## diffusion of the B interstitial or interstitialcy along the Σ3 (111)[1-10] symmetric tilt grain boundary in diamond-cubic Si, q = 0
r²SCAN results
remark: not checked against measurements; a filled level lies in the conduction band, so the defect's own charge may not be the cell's
energy change on moving the defect from bulk silicon to its segregation site (negative if trapped): -0.25 eV